PtGeS (P2<sub>1</sub>3, #198)
functional: PBEsol
average high-frequency dielectric constant: 18.64
direction-averaged n(0): 4.318
double refraction (n<sub>e</sub> − n<sub>o</sub>): 0.000

PbLi<sub>2</sub>GeS<sub>3</sub>Se (Cm, #8), +2% biaxial strain in the (010) plane, other dimensions held
functional: PBEsol
remark: without LO-TO splitting
highest-frequency Γ mode without LO–TO splitting: 373 cm-1